With r2SCAN, we obtain for NbCo2Cu [Fm-3m] (remark: without LO-TO splitting) a maximum zone-center phonon frequency (no LO-TO splitting) of 251 cm-1.
With HSE06, we obtain for Sn4Pb intermetallic [I4/m] a lowest zone-center optical phonon frequency (negative if imaginary) of 52.49 cm-1.
With HSE03, we obtain for TaNb2Co6Ga3 intermetallic [Immm] a theoretical energy band gap of 0.00 eV.
Calculations on zinc iron antimonide (ZnFeSb) [P4/nmm] (lattice fixed to that of CuFeSb) with LDA yield a density of states within about 0.2 eV of the Fermi energy of 1.204 states/eV per atom, a spin polarization near the Fermi level of -48.16 % and a maximum spin magnetic moment on a single atom of 1.867 Bohr magnetons.